Computed values

[r2SCAN] Y3Pt2Zn3 (space group Cmcm), (041) surface: surface energy = 1.1 J/m²
[r2SCAN] orthorhombic Mn14FeGa (space group Cmmm), (0 1 0) face: surface energy = 1.5 J/m²
[r2SCAN] Hg2CdTe2S (space group Cmc21), (310) surface: surface energy = 0.2 J/m²
[r2SCAN+rVV10] orthorhombic BiCuTe2 (space group Pnma), (0 1 5) face: surface energy = 0.4 J/m²
[r2SCAN+rVV10] monoclinic Sb4(TeO4)(PO4)3 (space group Cm), (0 0 1) face: surface energy = 0.2 J/m²
[r2SCAN] rhombohedral AgAu (space group R-3m), (01-12) face: surface energy = 0.9 J/m²
[r2SCAN+rVV10] rhombohedral K2Sn2O3, (01-15) face: surface energy = 0.6 J/m²
[r2SCAN] orthorhombic La3IrGe2 (space group Pnma), (1 0 2) face: surface energy = 1.0 J/m²
[r2SCAN] trigonal CsAsTeO6 (space group P312), (0001) face (remark: may be polar): surface energy = 1.1 J/m²
[r2SCAN] monoclinic Cd2Sn2Sb3As (space group C2), (1 1 0) face: surface energy = 0.5 J/m²
[r2SCAN+rVV10] Ag2Al2SeS3 (space group C2), (110) surface: surface energy = 0.6 J/m²
[PBEsol] monoclinic BiScO4 (space group P2/c), (1 1 0) face: surface energy = 1.2 J/m²
[r2SCAN] aluminum nitride (AlN), (10-10) face: surface energy = 2.4 J/m²
[r2SCAN] Ba2CaWO6 (space group I4/m), (101) surface: surface energy = 1.2 J/m²
[r2SCAN+rVV10] monoclinic InRe4C14O14I3 (space group C2/c), (1 0 -1) face: surface energy = 0.1 J/m²
[r2SCAN+U+rVV10] brannerite-type cobalt metavanadate, (1 1 -2) face: surface energy = 1.1 J/m²